Calculated properties

1. gas-phase protolysis NbCp(CO)4 + N2H4 → Nb(NH2NH)(CO)4 + CpH: r2SCAN-D4//ωB97X-D3(BJ) (remark: the same calculation in ωB97M-V missed its lab check on transition metals' reaction enthalpies) ΔH of reaction at 298 K 121.5 kJ mol⁻¹
2. SiBr$_4$ + CH$_3$CH(CH$_3$)OH → SiBr$_3$OCH(CH$_3$)$_2$ + HBr (gas-phase protonolysis): CCSD(T)//ωB97X-D3(BJ) ΔH of reaction at 298 K -43.2 kJ mol⁻¹
3. the gas-phase protolysis SiH2I2 + CH3CH2OH → SiHI2OCH2CH3 + H2: PBE0-D3(BJ)//ωB97X-D3(BJ) ΔH of reaction at 298 K -95.9 kJ mol⁻¹
4. exchange reaction InCl$_3$(g) + SiH(CH$_3$)$_3$(g) → InHCl$_2$(g) + SiCl(CH$_3$)$_3$(g): CCSD(T)//ωB97X-D3(BJ) (remark: not checked against measurements) ΔH of reaction at 298 K -21.1 kJ mol⁻¹